Formula	Symmetry	Case	Functional	Remark	Theoretical E_gap [eV]	expt.
CsRbNa2Ti2O6	Amm2, No. 38	uniaxial [100] strain of +3.6%	HSE06 hybrid DFT	-	5.19	-
Rb2CaZnF6	Fm-3m, No. 225	-	HSE06 hybrid DFT	-	7.92	-
GaAgTe4	P2/m	at 1 GPa	r2SCAN meta-GGA	-	0.00	-
BiPTe	C2/m, No. 12	external pressure of 1 GPa	HSE12	-	0.00	-
WCrSi2C4	P3m1, No. 156	-	HISS	-	0.00	-
Cd2InPN4	Pmn2_1, No. 31	-	HSE06 hybrid DFT	-	1.47	-
Ti2Al5	C2/m	-	HISS	-	0.00	-
V2Os	P-3m1, No. 164	-	WC	-	0.00	-
ε-bismuth sesquioxide	-	ε_biax = +3% in the (100) plane, all other strains zero	HSE06 hybrid DFT	-	3.31	unstrained Bi2O3 (α, monoclinic, P21/c): band gap 2.8 eV
Ti3Ta2NbCu3Ru3	Cmm2	-	r2SCAN meta-GGA	-	0.00	-
c-trizirconium tetranitride	I-43d, No. 220	(110) biaxial strain, ε = +0.5%	DFT (PBEsol)	-	0.71	unstrained Zr3N4 (cubic (c-Zr3N4), I-43d): band gap 1.6 eV
Ba2LaRuO6	P-1, No. 2	-	HSE06 hybrid DFT	not the ground state	2.21	-
Cs2RuO2Cl4	I4/mmm, No. 139	-	evGW@r2SCAN	-	5.23	-
Nb2CSb MAX phase	-	-	DFT-LDA	-	0.00	-
FrBe2BO3F2	R32, No. 155	-	r2SCAN meta-GGA	-	6.18	-
ScCdSn	Cmcm, No. 63	-	vdW-DF-C09	-	0.00	-
CdZn3S3Se	R3m	+1.5% shear strain between [0001] and [11-20]	SCAN+rVV10	-	1.64	-
MgNiCuZn	F-43m, No. 216	external pressure of 5 GPa	DFT-LDA	-	0.00	-
Ga2Se2Te	I41md	-3% uniaxial strain along [001]	HSEsol	-	2.47	-
tetragonal iron hemiboride	I4/mcm, No. 140	external pressure of 4 GPa	HSE06 hybrid DFT	-	0.00	Fe2B (I4/mcm) at ambient pressure: band gap 0 eV (a metal, no gap)
rhombohedral perovskite BiAlO3	-	shear strain of +2.25% between the [1-100] and [11-20] directions	HSE06 hybrid DFT	-	4.01	-
In4GaAs5	I-4, No. 82	at the lattice parameters of In4GaP5	HSE06 hybrid DFT	-	1.19	Ga0.2In0.8As (alloy, F-43m): band gap 0.51 eV (film, 300 K, direct; epitaxial single crystal on (100) GaAs, n = 1e17-1e18 cm-3, electroreflectance)
Al5PAs3Sb	R3m	-	HISS+SOC	-	1.02	-
B2 NiMn	Pm-3m, No. 221	uniaxial [001] strain of +3%	HSE06 hybrid DFT	-	0.00	unstrained NiMn (L1_0, P4/mmm): band gap 0 eV (a metal, no gap)